adsorbed Ta(CH<sub>3</sub>)<sub>2</sub>(NH<sub>3</sub>)Cl<sub>2</sub> on ε-TaN(10-11) (N termination) by rev-vdW-DF2 => shortest bond from adsorbate Ta to surface N 2.05 Å, shortest bond from adsorbate Ta to surface Ta 2.95 Å, shortest bond from adsorbate Cl to surface Ta 2.51 Å, longest Ta-C bond length within the adsorbate 2.23 Å, longest Ta-Cl bond length within the adsorbate 2.65 Å, Ta-N bond length within the adsorbate 2.36 Å